{"compound": "PbCdSeTe(11-20)", "space_group": "R3m, no. 160", "system": "6.4 Å thick", "method": "HSEsol", "theoretical E_g (direct) [eV]": 2.436}
{"compound": "Sb4STe5", "space_group": "P1, no. 1", "system": "substitutional Cl on the Te site (ClTe) (site 3 of 5), on 1 of 15 sublattice sites", "method": "DFT-LDA", "substitutional energy [eV]": -0.63}
{"compound": "PtPdGe2", "space_group": "Pmn21", "method": "PET-MAD-S 1.6 (machine-learned potential)", "remark": "without LO-TO splitting", "highest optical phonon frequency at Γ [1/cm]": 236}
{"compound": "Ga2NAs", "space_group": "P3m1", "system": "(11-20) surface, 3.6 Å film", "method": "DFT (PBE)", "VBM depth below vacuum [eV]": 5.26}